Simulation summary

Formula  Symmetry  Case  Functional  Remark  Result
4H-silicon carbide  -  complex formed by a P atom occupying a Si lattice site and antisite C on the Si sublattice, polytype: 4H, charge: 0, electron spin: 1/2, sites: quasi-cubic Si + quasi-cubic Si, symmetry: ~C1  r2SCAN on HSE06 geometries  this charge is never the stable one  sum of C atomic spin populations 0.74 electrons; sum of P atomic spin populations 0.01 electrons; sum of Si atomic spin populations 0.26 electrons
C  Fd-3m  S on C's site, charge -1, spin 1/2, about C2v symmetry  r2SCAN on HSE06 geometries  probably depends on the cell's size  sum of C atomic spin populations 0.74 electrons; sum of S atomic spin populations 0.26 electrons
monoclinic zirconium oxide  -  complex formed by a Si atom occupying a Zr lattice site and a C atom occupying an O lattice site, +1 charge state, spin-1/2, at the O site with 4 Zr neighbors at an average distance of 2.21 Å, near-C1 symmetry  PBEsol on HSE06 geometries  this charge is never the stable one  sum of C atomic spin populations 0.67 electrons; sum of O atomic spin populations 0.24 electrons; sum of Si atomic spin populations 0.03 electrons; sum of Zr atomic spin populations 0.06 electrons
β-silicon nitride  -  complex formed by antisite Si on the N sublattice and a C atom occupying a N lattice site, S = 1/2 center of charge -1 and roughly C1 symmetry, on one N site coordinated by 3 Si at 1.73 Å on average and another by 3 Si at 1.73 Å on average  DD-PBE0 on HSE06 geometries  this charge is never the stable one  sum of C atomic spin populations 0.08 electrons; sum of N atomic spin populations 0.27 electrons; sum of Si atomic spin populations 0.64 electrons
ferroelectric orthorhombic hafnium dioxide  -  complex formed by a C atom occupying an O lattice site and a C atom occupying an O lattice site, S = 1/2 center of charge -1 and roughly C1 symmetry, on one O site coordinated by 4 Hf at 2.18 Å on average and another by 4 Hf at 2.18 Å on average  DD-PBE0 on HSE06 geometries  the electron may be partly the host's own  sum of C atomic spin populations 0.61 electrons; sum of Hf atomic spin populations 0.26 electrons; sum of O atomic spin populations 0.13 electrons